{"formula": "NbPd2", "sg": "Immm", "case": "Mn substituting for Pd, 25% Mn", "xc": "PBEsol+DMFT", "highest long-lived on-site d-electron moment in the paramagnetic (PM) phase [μB]": 3.391, "maximum instantaneous local moment of a d shell [μB]": 3.577}